Calculated properties

Within detailed balance with unit sticking on rev-vdW-DF2, AlH2(Me-amd) adsorbed on Al-terminated Ni2Al3(10-11) (Me-amd: N,N'-dimethylacetamidinate) (remark: this method missed its lab check on binding energies) is found to have a log10 k$_{des}$(200 °C) in s⁻¹ of -9.4, a log10 k$_{des}$(300 °C) in s⁻¹ of -4.1 and a log10 k$_{des}$(400 °C) in s⁻¹ of -0.3. The band of the bend of OH bonded to Si (mixed with the Si-O stretch of OH bonded to Si; motion of the slab's own bonds; the lower in wavenumber of 2 such; one mode per cell) at the reacting site before the step Hf-O-H* + ZnEt2 → Hf-O-ZnEt* + C2H6 (earlier: HfCl4 binds at O-H and loses Cl as HCl, then H2O replaces the grafted group's Cl with OH, releasing HCl (three times)) on OH-terminated α-cristobalite SiO$_2$(101) with 4.9 single Si-OH groups per nm² (cell covering 1.6 square nanometres) was studied in GGA-PBEsol (remark: not checked against measurements), where its infrared band strength per cell for out-of-plane polarisation equals 80 km/mol. Within HSE, a substitutional Re dopant in Si (remark: unreliable, as a larger cell changes the relaxation energy greatly) is found to have a Franck–Condon shift for electron capture at charge 0 of 0.15 eV. Within DD-PBE0 on HSE06 geometries, the Ga-Al pair (Ga$_{\mathrm{Ge}}$–Al$_{\mathrm{Ge}}$) in rutile GeO$_2$ (charge 0, spin 1, about Cs symmetry, nucleus: O with 3 Ge at 1.89 to 1.90 Å, 4.91 Å from the atom with the most spin, mean of 2 alike) is found to have an isotropic part of the ¹⁷O hyperfine tensor of -2.08 MHz, an A$_{dip}$(¹⁷O) (A∥ = A$_{iso}$ + 2A_dip) of -2.84 MHz, a ¹⁷O quadrupolar coupling constant C$_Q$ of 7.71 MHz and a spin-up minus spin-down electron count in the atom's Voronoi cell of 0.029 electrons. Within r2SCAN ΔSCF on r2SCAN+rVV10 geometries, a C atom (bonded to 2 F and C) of intact adsorbed hexafluorobutadiene on clean (0001) surface of β-Si$_3$N$_4$ (adsorbate coverage of 0.67 per nm²) (remark: not checked against measurements; the surface is metastable, as it has a lower form; at best metastable, as a reacted form is lower; less sure, as electrons probably drifted into a level that the hole pulls down) is found to have a C 1s BE shift (reference: C attached to C and 2 F in C$_4$F$_6$ vapor) of 0.38 eV and a relaxation contribution to the C 1s chemical shift, referenced to carbon bonded to 2 F and one C in the free C$_4$F$_6$ molecule of -1.12 eV. Within HISS, the vacancy-Si pair (V$_{\mathrm{O}}$–Si$_{\mathrm{Hf}}$) in m-HfO$_2$ (O site with 3 Hf ligands, mean bond length 2.08 Å, net spin moment 1 μB when the charge is -1 and 0 μB when it is -2) (remark: the host also self-traps holes; such values missed their lab check) is found to have a luminescence band width at 0 K for capture of a hole by the defect with charge -2 of 0.48 eV. Within RPBE//rev-vdW-DF2, Al(C$_2$H$_5$)Cl$_2$(a) → Al(C$_2$H$_5$)Cl(a) + Cl(a) on RuAl(110)-Al/Ru (remark: the saddle is mainly another motion than the bond's breaking) is found to have a forward barrier E$_a$,fwd, referenced to the adsorbed reactant of 0.19 eV and a transition-state energy relative to the gas-phase reactant of -0.86 eV. Within ωB97X-D3(BJ), the post-reactive complex for NbF$_5$ + GeH$_4$ → NbHF$_4$ + GeH$_3$F (ligand exchange, gas phase) (singlet state) is found to have a scissile Nb–F bond distance of 2.30 Å, a MBO(Nb–F) for the bond broken during the reaction of 0.21, a scissile Ge–H bond distance of 4.08 Å, a MBO(Ge–H) for the bond broken during the reaction of 0.00, a Nb-H internuclear distance for the bond formed in going from reactants to products of 1.73 Å and a Mayer bond order (MBO) of the Nb–H bond created during the reaction of 0.96. the vapor-phase conversion of SiH(CH$_3$)$_3$ and CF$_3$ into Si(CH$_3$)$_3$ and CHF$_3$ by an abstraction mechanism was studied in PW6B95-D3(BJ)//ωB97X-D3(BJ) (remark: the same calculation in ωB97M-V missed its lab check on activation energies), where its enthalpy of the doublet transition state relative to the separated reactants at 298 K equals 8.7 kJ mol⁻¹. Within r2SCAN-D4//ωB97X-D3(BJ), the pre-reaction adduct of Rh(Me-amd)(CO) and HI on the gas-phase oxidative-addition path to RhH(Me-amd)I(CO) (singlet; Me-amd: N,N'-dimethylacetamidinate) (remark: not checked against measurements) is found to have a ΔH(298 K) relative to separated reactants of -95.3 kJ mol⁻¹. Within PBEsol ΔSCF on HSE06 geometries, an O atom (bonded to 1 Si at 1.63 Å and 1 Hf at 2.07 Å with an angle of 137°; 3.6 Å from the defect's centre; 0.9 Å into the amorphous HfO2 from the interface) at a Si dangling bond (backed by three Si) with added Cl (charge 0; at the interface) in a stack of HfO2 on Si(001) (remark: atoms' shifts narrowly missed their lab check; one small model of the interface) is found to have a core-level shift (CLS) of O 1s from its mean binding energy inside the pristine (defect-free) amorphous HfO$_2$ of 0.29 eV, an initial-state O 1s CLS vs. the mean line of the defect-free a-HfO$_2$ interior of 0.37 eV and a final-state term in ΔE$_B$(O 1s), taking the interior mean of the defect-free amorphous HfO$_2$ as zero of -0.08 eV. Within ωB97M-V//ωB97X-D3(BJ), the gas-phase dissociative electron attachment e⁻ + Pt(MeCp)HMe2 → Pt(MeCp)HMe⁻ + CH3 (remark: not checked against measurements) is found to have a minimum energy thermochemically required for the reaction at 0 K of 0.77 eV. Within HSE06 ΔSCF on r2SCAN geometries, a Zn atom (neighbours O at 1.88, 1.90, 1.94 and 2.31 Å; nearest metal In at 3.09 Å) in amorphous In-Ga-Zn oxide (In:Ga:Zn = 2:3:1) (defect-free, quenched sample 5) (remark: not checked against measurements; a learned potential made the glass) is found to have a Zn 2p XPS binding energy shift vs. the mean over Zn atoms in the defect-free film of 0.36 eV. Within ωB97M-V/SMD//B3LYP-D4, the wet-etch reaction in which HF in water breaks the Si-Si bond of silicon modeled as a Si(OH)$_3$-SiH$_2$F cluster (extra explicit waters: 3, etchant: 1 M, mechanism: associative, path: alternative to the lowest found) (remark: this method missed its lab check) is found to have a Gibbs free energy barrier at 25 °C (largest rise from the reactants or any preceding minimum) of 74.2 kJ mol⁻¹. gaseous Ir(MeCp)(C2H4)2 (name: bis(ethylene)(methylcyclopentadienyl)iridium) was studied in binary-encounter-Bethe (BEB) theory on G0W0 levels//ωB97X-D3(BJ) (remark: not checked against measurements), where its total ionization cross section at an incident electron energy of 8 eV equals 0.179 Å², its total ionization cross section at an incident electron energy of 10 eV equals 1.66 Å², its total ionization cross section at an incident electron energy of 12 eV equals 3.86 Å², its total ionization cross section at an incident electron energy of 15 eV equals 7.97 Å², its total ionization cross section at an incident electron energy of 20 eV equals 15.6 Å² and its total ionization cross section at an incident electron energy of 30 eV equals 26.2 Å². Within HSE06 on r2SCAN geometries, an O atom (bonded to 1 In and 2 Ga at 1.81 to 2.15 Å) in In-Ga-Zn oxide (amorphous, 1:4:1 metal atomic ratio) (defect-free, melt-quenched sample 6) (remark: such values missed their lab check; a learned potential made the glass) is found to have a ¹⁷O quadrupolar coupling constant C_Q of 5.30 MHz.